DFT results

formula, space group, case, functional, remark, CBM effective mass [mₑ]
Zn2GeO4, R-3, -, AM05+U, -, 0.30
Sn2GeBr6, P-31m, -, r2SCAN+rVV10, -, 0.38
InGaSe2, P3m1, -, DFT (LDA), doubtful: the gap is so narrow that the bands may be inverted, 0.07
VCoSi, R-3m, -, DFT (r2SCAN), doubtful: the gap is so narrow that the bands may be inverted, 4.36
KLiMgO2, C2/m, -, r2SCAN+D4, -, 0.46
Sn6B3O9BrCl2, R3, -, DFT (r2SCAN), -, 0.98
SrHN, I4mm, -, HISS, -, 0.34
HfSi3Ge3C7, Cm, -, DFT (r2SCAN), -, 0.43
Cd4ZnHgS6, Cm, -, vdW-DF3-opt2, -, 0.08
BaAg2SnS3Se, P1, -, DFT (r2SCAN), -, 0.30
Zr2Pt3Se10, C2/m, -, DFT (LDA), doubtful, 0.55
ScSCl, Pmmn, "two-dimensional (2D) nanosheet, 2 layers", HSE06+D3, doubtful, 1.12
InGa2S2Se, Cm, -, r2SCAN-L, -, 0.31
Ba4SrPbCa2Se6S2, P1, -, hybrid DFT (HSE06), -, 0.44
BaSrSn2O4, Pmm2, -, MS0, doubtful, 0.80
Mg2Cd5HgS8, Fmm2, -, DFT (r2SCAN), -, 0.18
TiP2O6F2, P-3m1, "two-dimensional (2D) nanosheet, 2 layers", DFT (LDA), -, 0.87
C3NH5Br, P-1, -, DFT (r2SCAN), doubtful, 2.67
cadmium chloride, R-3m, "two-dimensional (2D) nanosheet, 3 layers", PBEsol+D3(BJ), -, 0.72
scheelite-type scandium vanadate, -, -, LAK, doubtful, 3.63
Na3Ba3Sb2Bi, P-62m, -, hybrid DFT (HSE06), -, 0.15
Mg2VI6, C2/m, -, DFT (LDA), -, 1.38
LuScH2O2Se2, Pm, -, DFT (r2SCAN), -, 1.36
HgVO3, P-1, -, EV93, -, 1.61